Computed values

At the r²SCAN with HSE06's shift level, amorphous Bi51Zr49 oxide (remark: a learned potential made the glass) shows a calculated E_Tauc of 3.55 eV and a refractive index (633 nm) of 2.262.
At the r²SCAN with HSE06's shift level, amorphous (HfO₂)₀.₇₄₂(Ta₂O₅)₀.₂₅₈ (remark: a learned potential made the glass) shows a calculated E_Tauc of 4.94 eV and a refractive index (633 nm) of 2.106.
At the r²SCAN with HSE06's shift level, amorphous (ZrO₂)₀.₅₃₆(Ta₂O₅)₀.₁₉(HfO₂)₀.₂₇₄ (remark: a learned potential made the glass) shows a calculated E_Tauc of 4.82 eV and a refractive index (633 nm) of 2.138.
At the r²SCAN with HSE06's shift level, amorphous Hf72Ti20Zr8 oxide (remark: a learned potential made the glass) shows a calculated E_Tauc of 4.33 eV and a refractive index (633 nm) of 2.182.